When the V_Si–P complex in RhSi in Pnma (P next to 6 Rh and 2 Si, including the vacancy's formation, P taken from P2 gas, removed Si referred to the pure element) is calculated with DFT (r2SCAN) (remark: not checked against measurements), the solution energy (without zero-point energy) is -0.78 eV and the solution energy (with zero-point energy) is -0.75 eV.
When cobalt on the bismuth site in α-Bi2Te3 is calculated with DD-RSH-CAM (remark: this charge state isn't settled), the distance from the Co atom to its nearest neighbour, Te (charge -1) is 2.87 Å and the displacement of the Co atom from the lattice site (charge -1) is 0.13 Å.